Computed values

| compound | space group | case | experimental value | functional | remark | electron effective mass [m0] |
|---|---|---|---|---|---|---|
| TaO$_2$Cl | P4/mmm | - | - | GGA-PBEsol | doubtful | 0.38 |
| CrSi$_2$ | P6$_4$22 | [0001] axis strained uniaxially by +2.4% | unstrained CrSi2 (C40, P6222): electron mass 7 m_e (density-of-states, approximate) | LDA | - | 0.76 |
| MgHfSi$_2$O$_7$ | C2 | [010] axis strained uniaxially by -1.5% | - | GGA-PBE | - | 0.59 |
| HfTi$_2$ZrO$_8$ | Pmm2 | +3.6% [010]/[001] shear strain | - | GGA-PBEsol | - | 0.72 |
| K$_3$TaNb$_2$O$_9$ | Cm | biaxial ε$_∥$ = +2%, (100) plane | - | GGA-PBE | - | 0.64 |
| ordered In$_{0.4}$Ga$_{0.6}$N | C2 | - | - | GGA-PBEsol | - | 0.08 |
| W$_2$MoO$_9$ | Cmmm | [010] axis strained uniaxially by +2% | - | GGA-PBE | doubtful: the gap is so narrow that the bands may be inverted | 0.23 |
| ordered Sn$_{0.25}$Si$_{0.75}$O$_2$ | C2/m | at a pressure of 3 GPa | - | WC | - | 0.39 |